DFT results

La₅C₂Cl₉ [P1̄] by r2SCAN meta-GGA -> shear modulus 17.8 GPa, modulus of elasticity in tension 46.2 GPa, Poisson's ratio σ 0.30, crystallographic density D_x 4.31 g cm⁻³, bulk modulus of elasticity 35.9 GPa, universal elastic anisotropy (A_U) 0.73
gamma-tantalum oxynitride by r2SCAN meta-GGA -> shear modulus 80.3 GPa, modulus of elasticity in tension 217 GPa, Poisson's ratio σ 0.35, crystallographic density D_x 8.68 g cm⁻³, bulk modulus of elasticity 239 GPa, universal elastic anisotropy (A_U) 0.99
Bi₄Pd₄Zr₃ [I4̄2m] by r2SCAN meta-GGA -> shear modulus 38.8 GPa, modulus of elasticity in tension 103 GPa, Poisson's ratio σ 0.33, crystallographic density D_x 9.54 g cm⁻³, bulk modulus of elasticity 99.8 GPa, universal elastic anisotropy (A_U) 0.16
GaPt₅Mn [P4/mmm] by r2SCAN meta-GGA -> shear modulus 75.6 GPa, modulus of elasticity in tension 201 GPa, Poisson's ratio σ 0.33, crystallographic density D_x 16.6 g cm⁻³, bulk modulus of elasticity 194 GPa, universal elastic anisotropy (A_U) 0.70
TaK₃Se₄ [Pnma] by r²SCAN+rVV10 -> shear modulus 8.5 GPa, modulus of elasticity in tension 22.2 GPa, Poisson's ratio σ 0.31, crystallographic density D_x 4.00 g cm⁻³, bulk modulus of elasticity 19.0 GPa, universal elastic anisotropy (A_U) 0.22
NdPdZn [P-62m] by r2SCAN meta-GGA -> shear modulus 27.9 GPa, modulus of elasticity in tension 75.6 GPa, Poisson's ratio σ 0.36, crystallographic density D_x 8.39 g cm⁻³, bulk modulus of elasticity 87.1 GPa, universal elastic anisotropy (A_U) 0.23
Y4Rh12Si [Im-3m] by r2SCAN meta-GGA -> shear modulus 57.9 GPa, modulus of elasticity in tension 157 GPa, Poisson's ratio σ 0.35, crystallographic density D_x 9.73 g cm⁻³, bulk modulus of elasticity 177 GPa, universal elastic anisotropy (A_U) 0.10
Ti₂HfN₂ [Immm] by r2SCAN meta-GGA -> shear modulus 141 GPa, modulus of elasticity in tension 347 GPa, Poisson's ratio σ 0.23, crystallographic density D_x 8.16 g cm⁻³, bulk modulus of elasticity 211 GPa, universal elastic anisotropy (A_U) 0.20